Q: What does r²SCAN give for Sr2Bi2Se5 [P-3m1]?
A: The compression modulus is 27 GPa.

Task: estimate the AMSET (on r2SCAN's bands) result for orthorhombic Ba2CdAs2 [Cmc21].
Answer: electron mobility in the cell 149.8 cm² V⁻¹ s⁻¹ and hole mobility in the cell 50.4 cm² V⁻¹ s⁻¹

Task: estimate the r²SCAN result for orthorhombic Sc3As2 [Pnma].
Answer: calculated band-gap energy 0.00 eV

Q: What does r2SCAN+DMFT at 600 K with no U on the anions, paramagnetic give for monoclinic HfTi3O8 [P2/c] (double counting: following, bands: r2scan, kelvin: 600)?
A: The largest PM-state long-lived site magnetic moment along one axis calculated with DMFT is 0.02 μ_B and the largest unscreened (instantaneous) local moment along one axis within DMFT is 1.24 μ_B.